Simulation summary

According to r2SCAN with HSE06 band edges, interstitial Mn in beta-MoSi2 (#180) (remark: a lower state may be missing; a charge may not be stable; a further charge may be stable; this method missed its lab check) has a lower end of the stable charge-state range of -2 e.
At the GGA-PBEsol level, the band of the N-H stretch of hydrogen-bonded NH bonded to Hf and Si (one mode per cell) at the reacting site after the step N-H* + HfCl4 → N-HfCl3* + HCl on (10-10) face of beta-Si3N4 carrying 4.5 NH2 sites and 4.5 NH sites per nm² (1.3 nm² surface cell) (remark: not checked against measurements; the product may have lower forms; rough, from few k-points) shows an in-plane infrared intensity Ix + Iy per cell of 830 km/mol.
At the r2SCAN+rVV10 with PBEsol's Born charges and ε∞ level, the 8-formula-unit perovskite SrZrO3 cell containing 2 Y in place of Sr and 1 vacant Sr site (minimum-energy configuration among those sampled, fully optimized, Pm symmetry, a ≤ b ≤ c in pseudocubic notation, monodomain, clamped-cell response at 0 K) (remark: not checked against measurements) shows a differential permittivity along a averaged over fields from −1 to +1 MV/cm of 31.7, a field-induced polarization along a at 1 MV/cm (stiffer sense) of 2.71 μC cm⁻², an energy storage density at 1 MV/cm along the a axis, in the stiffer sense of 1.37 J/cm³, an a-axis polarisation induced by a field of 1 MV/cm in the more polarisable sense of 2.72 μC cm⁻² and a dielectric energy density under 1 MV/cm applied in the more polarizable sense along a of 1.35 J/cm³.
According to r2SCAN+rVV10 on rev-vdW-DF2 geometries, an ordered monolayer of the amine C12H27N (R-NH2 → RNH2*, R = dodecyl) on adsorbate-free monoclinic ZrO2(001) surface (surface density 2.48 molecules per nm², 2 in each cell) (remark: not checked against measurements; the surface may rebuild to a lower form; includes a rearrangement of the surface) has a reaction energy per molecule relative to the uncoated surface and gas-phase molecules (negative = favorable) of -2.57 eV.